Computed values

gas-phase reaction AlH2(OMe) → AlH(OMe) + H | PBE0-D3(BJ) | Al-H distance to the leaving ligand in the reactant 1.584 Å | total Wiberg-Mayer bond order to the leaving ligand 0.89 | relaxed force constant of the bond that breaks 211 N/m | Bader charge on the leaving ligand in the reactant -0.74 e | electronic dissociation energy to unrelaxed fragments 348 kJ/mol